Computed values

When the band of the bend of OH bonded to Hf and Si (one mode per cell) at the reacting site before the step O-HfI3* + H2O → O-HfI2(OH)* + HI (earlier: HfI4 binds at O-H and loses I as HI) on (101)-oriented alpha-cristobalite SiO2 with 4.9 Q3 Si-OH surface sites per nm² (A_cell = 1.6 nm²) is calculated with r2SCAN+rVV10 (remark: not checked against measurements), the per-cell infrared absorption intensity for light polarized normal to the surface is 120 km/mol.
We ran transition-state theory on rev-vdW-DF2//r2SCAN+rVV10 on the reaction O-H* + SnCl4 → O-SnCl3* + HCl (first ligand exchange) on hydroxylated monoclinic HfO2(-111), with 2.3 terminal OH and 2.3 bridging OH per nm² (1.31 nm² cell) (remark: r2SCAN+rVV10 missed its lab check on barriers; a lower path may exist) and found that its log10 of the number of barrier crossings per second per free site from the gas at 1 Torr and 400 °C is 4.2, its log10(k/s⁻¹) from the adsorbed state at 100 °C is -1.1, its log10(k/s⁻¹) from the adsorbed state at 200 °C is 1.9, its log10(k/s⁻¹) from the adsorbed state at 300 °C is 3.8 and its log10(k/s⁻¹) from the adsorbed state at 400 °C is 5.2.
When the reaction Cu(acac)* → Cu* + acac* on Al/Cu-terminated θ-CuAl2(101) (acac: acetylacetonate) is calculated with rev-vdW-DF2 (remark: this method puts whole depositions too far uphill), the ΔE of reaction with adsorbates at infinite separation is -0.21 eV.
We ran harmonic transition-state theory on optB88-vdW//rev-vdW-DF2 on the reaction CH3OH* → CH3* + OH* on Ir(211) precovered with 12.8 F per nm² (1.09 nm² cell) (remark: the same calculation in rev-vdW-DF2 missed its lab check on clean surfaces' barriers; the layer rearranges into a higher form than its reference, and a lower one may exist; the barrier may be far too high, as the path may not begin at the reactant's lowest pose) and found that its 300 °C reverse rate constant per site at unit coverages, log10(k/s⁻¹) is 5.7.
We ran r2SCAN+rVV10//rev-vdW-DF2 on CH2OH adsorbed on the (10-15) face of ruthenium with an existing adlayer of 1.8 acac/nm² (1.69 nm² cell, acac: acetylacetonate) (remark: the same calculation in rev-vdW-DF2 missed its lab check on clean surfaces; the clean surface's cell may differ in width) and found that its weakening of adsorption relative to the clean surface (positive if weaker) is -0.14 eV.
When orthorhombic Al3Ni [Pnma, orthorhombic] (cementite-type structure, axes c < a < b, in tension along [001], other stresses relaxed) is calculated with r2SCAN, the transverse strain along [100] at 1% tensile strain is -0.3 %, the transverse strain along [100] at 2.5% tensile strain is -0.7 %, the transverse strain along [100] at 5% tensile strain is -1.4 %, the transverse strain along [100] at 7.5% tensile strain is -1.9 %, the transverse strain along [100] at 10% tensile strain is -2.5 % and the transverse strain along [100] at 12.5% tensile strain is -3.2 %.
We ran HSE06 on r2SCAN geometries on an In atom (bonded to 5 O; 2.84 Å from the defect) at an O vacancy holding two H (charge +2; as one H on metal and a hydroxyl; the missing O was bonded to 2 In and 2 Zn; nearest metals In at 2.1 Å, In at 2.1 Å, Zn at 2.2 Å, Zn at 2.5 Å and Ga at 3.4 Å) in InGaZnO4 (amorphous, quench rate = 3 K/ps) (remark: such values missed their lab check, which had only other elements; a learned potential made the glass) and found that its ¹¹⁵In nuclear quadrupole coupling constant (C_Q) is 278 MHz.
When near-interface Ga vacancy in a pseudomorphic In0.5Ga0.5As/InP(001) heterostructure (8.1 Å into the In0.5Ga0.5As from interface 1, site bonded to 4 As) is calculated with HSE06 (remark: one site in one model; a metastable level; a broken-symmetry spin state; this method missed its lab check), the -1/-2 trap level above the In0.5Ga0.5As valence band edge is 0.21 eV, the conduction band minimum of In0.5Ga0.5As minus the (-1/-2) charge transition level is 0.31 eV, the -1/-2 trap level above the InP valence band edge is 0.67 eV and the conduction band minimum of InP minus the (-1/-2) charge transition level is 0.65 eV.